Simulation summary

Calculations on the H-loss channel forming SiHI2⁻ in DEA to gaseous SiH2I2 with r2SCAN-D4//ωB97X-D3(BJ) (remark: not checked against measurements) yield a minimum energy thermochemically required for the reaction at 0 K of 0.88 eV. With PBEsol + transition-state theory with r2SCAN vibrations, we obtain for AuAl (P21/m) (0.2 at.% excess Al, cell with β = 92°) (remark: the same calculation in r2SCAN missed its lab check on diffusion in compounds; a lower path may exist) an activation energy for net-transport (non-tracer) diffusion of whole formula units along the b axis at 300 °C of 1.18 eV, a common logarithm of the b-axis net-transport diffusivity (not the tracer value) of whole formula units in cm²/s at 100 °C of -21.4, a common logarithm of the b-axis net-transport diffusivity (not the tracer value) of whole formula units in cm²/s at 300 °C of -15.8 and a common logarithm of the b-axis net-transport diffusivity (not the tracer value) of whole formula units in cm²/s at 400 °C of -14.1.